DFT results

According to r²SCAN, Sc2Ti2N3 (R-3m) has a density of 4.57 g/cc, a decomposition energy (negative if stable) of 46 meV per atom, a cohesive energy of 6.37 eV atom⁻¹ and an electronic density of states at the Fermi level N(E_F) of 0.38 per eV per atom.

At the r²SCAN level, CsAsCl4 (P2_1) shows a G-modulus of 3 GPa and a Young's modulus of 8 GPa.